DFT results

HSE06 predicts that a neutral Te interstitial in SrPbTeO6 (space group P312) (27-atom cell) has a theoretical maximum gap around the Fermi energy of 2.524 eV and a theoretical highest occupied to lowest unoccupied eigenvalue gap of 2.524 eV.

PBEsol gives the (010) surface of RuIrCo3 (space group Imm2) (5.3 Å film) a nearest-neighbor distance averaged over all atoms of 2.469 Å, a slab thickness d between the centres of the outermost atoms of 3.530 Å and a shortest interatomic distance of 2.442 Å.